Calculated properties

TiN(111), with a full layer of O in the places of the next N, and H on one O in three, carrying the product of O-H* + Ru(dmbd)(CO)3 → O-Ru(CO)3(dmbd·H)*, reaction Ru(CO)3(dmbd·H)* + H2 → Ru(CO)2(dmbd·H)(H2)* + CO, 0.93 nm² cell, gas at 10 Pa
functional: transition-state theory on rev-vdW-DF2//r2SCAN+rVV10
remark: not checked against measurements; a structure isn't fully relaxed
log10 of the reverse rate constant in s⁻¹ (250 °C): 11.3
Arrhenius activation energy of desorption of the gaseous product (250 °C): 0.21 eV
log10 of the rate constant of desorption of the gaseous product in s⁻¹ (250 °C): 12.4

bare W(110), reaction C2H5S* → C2H5* + S* at a full inhibitor layer of diethyl disulfide (bound by Et2S2 → 2 C2H5S*; 2.7 per nm²), 1.48 nm² cell
functional: transition-state theory on r2SCAN+rVV10
remark: this method missed its lab check on layers' densities and losses; the products may lie far above their lowest places; with estimated vibrations
log10 of the reverse rate constant in s⁻¹ (250 °C): 2.9